Cd3MgSe3Te (Pmm2, orthorhombic), -1% biaxial strain in the (001) plane; r2SCAN; longest distance from Cd to its first shell of neighbours 2.996 Å; strain normal to the (001) plane 0.819 %